Formula & Space group & System & Theory & Remark & Result \\
\hline
CoFe & No. 221 & pure shear stress on the (112) plane in the [$\bar{1}$$\bar{1}$1] direction & DFT-PBEsol & - & volume change (at 19.2% shear strain) -0.1 %; volume change (at 21% shear strain) -0.2 % \\
amorphous oxide of In and Zn in the atomic ratio 1:3 & - & O atom (neighbours Zn at 1.91 Å (which has 3 O), Zn at 1.98 Å (4 O), Zn at 2.10 Å (4 O), In at 2.36 Å (5 O); 2.61 Å from the defect) at an O vacancy (charge 0; the missing O was bonded to 2 In and 2 Zn; nearest metals Zn at 1.8 Å, In at 2.2 Å, In at 2.2 Å, Zn at 2.4 Å and Zn at 3.1 Å) & HSE06 on r2SCAN geometries & such values missed their lab check; a learned potential made the glass; it may ionize in a larger cell & quadrupole coupling C_Q of ¹⁷O -2.17 MHz; field-gradient asymmetry η 0.56 \\